Calculated properties

At the r2SCAN+rVV10 level, an SnS-type monolayer of SnSiSeTe (Si and Se above, Sn and Te below) (in a form with the polar displacement along the diagonal, on its own relaxed lattice) (remark: not checked against measurements; the gap closes away from the polar form, so it's sensitive to the k-mesh) shows an energy relative to the polar phase of 100.95 meV per 4-atom cell.